Calculated properties

compound, system, method, remark, quadrupole coupling C_Q of ¹⁷O [MHz]
InGaZnO4 in the amorphous phase, "O atom (bonded to 1 In, 1 Ga and 1 Zn; 3.06 Å from the defect) at an O vacancy holding one H (charge -1; as H on metal; the missing O was bonded to 3 In and 1 Ga; nearest metals In at 1.6 Å, In at 1.8 Å, In at 2.2 Å, Zn at 3.5 Å and Ga at 3.6 Å)", LAK on r2SCAN geometries, "such values missed their lab check; a learned potential made the glass; metals trap two of the electrons, and in HSE06 such forms are almost never as stable as charge +1; the sign means little, as η is near 1", -4.42